{"formula": "4H-SiC", "sg": "P63mc", "case": "Zr on C's site, 4H polytype, quasi-cubic (k) C site, charge +2, Zr relaxed off the site", "xc": "DFT-HSE06", "remark": "from a small supercell, whose images affect the defect strongly", "shortest Zr–Si distance among the neighbors of Zr and of its initial site [Å]": 2.32, "longitudinal spring constant between zirconium and its nearest silicon atom among the neighbors of its relaxed and initial positions [eV/Å²]": 18.4, "shortest Zr–C distance among the neighbors of Zr and of its initial site [Å]": 2.35, "longitudinal spring constant between zirconium and its nearest carbon atom among the neighbors of its relaxed and initial positions [eV/Å²]": 7.3, "d(Zr–Si) for the 2nd closest Si neighboring Zr or its starting site [Å]": 2.36, "Zr–Si bond-stretching force constant k (2nd closest Si among the neighbours of Zr and of its original site) [eV/Å²]": 13.4}